## tetragonal AgAu2TlTiS4 (P-42m, no. 111)
r²SCAN results
remark: doubtful: the cell and its end members may not have kept one structure
Ag3TlTiS4–Au3TlTiS4 mixing energy (P-43m endmembers as reference): 0.065 meV/atom